compound	system	method	remark	transition level above valence band of amorphous InGaZn4O7 (+2/+1) [eV]
Sn on Zn's site near the interface of amorphous Al2O3 on amorphous InGaZn4O7	0.3 Å into the amorphous InGaZn4O7 from interface 1	HISS	one site in one model; one charge is only metastable; the glass itself may hold the carrier; the same calculation in HSE06 missed its lab check	3.49
a Zn vacancy with added H near the interface of amorphous HfO2 on amorphous InGaZn4O7	2.2 Å into the amorphous InGaZn4O7 from interface 1	r²SCAN	one site in one model; a metastable level in HSE06; the glass itself may hold the carrier; the passivant doesn't stay bonded at the defect; the defect moves or rebonds away from this site; includes a wider rearrangement of the stack; the same calculation in HSE06 missed its lab check	0.50